DFT results

crystal & symmetry & theory & remark & highest polar LO phonon frequency [cm-1] \\
\hline
Sr5Ta4O15 & P-3c1 & r2SCAN meta-GGA & - & 876 \\
Cs3Ti2Br9 & Cmc21 & r²SCAN+U+rVV10 and HSE06 & - & 300 \\
As$_4$Ga$_2$MgSn & I$\bar{4}$2m, tetragonal & r²SCAN and r²SCAN+rVV10 & - & 339 \\
AlMnPtTi & F$\bar{4}$3m, cubic & r2SCAN meta-GGA & - & 360 \\
InLa$_5$Te$_8$ & I$\bar{4}$, tetragonal & r²SCAN and r²SCAN+rVV10 & - & 163 \\
B$_2$MnO$_6$Ti & R$\bar{3}$, rhombohedral & r²SCAN+U and HSE06 & - & 1397 \\
Cl$_9$Cs$_3$W$_2$ & P6$_3$/mmc, hexagonal & r²SCAN+U+rVV10 and HSE06 & - & 320 \\
Sr2P2S6 & P21/c & r2SCAN meta-GGA & - & 626 \\
NiO$_8$PdV$_2$ & P$\bar{3}$m1, trigonal & r²SCAN+U and HSE06 & - & 1065 \\
O$_6$PdPtTe & P$\bar{3}$1c, trigonal & r²SCAN and HSE06 & - & 666 \\
HfSe$_4$Te & C2/m, monoclinic & r²SCAN and r²SCAN+rVV10 & - & 232 \\
hexagonal LiZnSb & P63mc & r2SCAN meta-GGA & - & 266 \\
BRbSe$_3$ & P2$_1$/c, monoclinic & r²SCAN and r²SCAN+rVV10 & - & 664 \\
InPd$_2$SbZr$_2$ & I$\bar{4}$2d, tetragonal & r2SCAN meta-GGA & - & 212 \\
CaZrGeO5 & P-1 & r2SCAN meta-GGA & - & 850 \\
As2 Ba1 Ca1 O7 & P-1 & r2SCAN meta-GGA & - & 941 \\
pyrochlore lutetium titanate & - & r2SCAN meta-GGA & has imaginary modes & 729 \\